First-principles data

bare tetragonal W2N(001), of the β-Mo2N type, recoil ejection of N from the surface, kick along the outward normal to the N atom, which has 5 N-W bonds to the surface and is outermost, 1.46 nm² cell at 0 K / DFT (r2SCAN) / mean d_N-W to the surface prior to the kick: 2.18 Å / pre-kick Bader charge of the kicked N: -1.45 e / average Bader charge on the bonded W neighbours prior to recoil: 0.73 e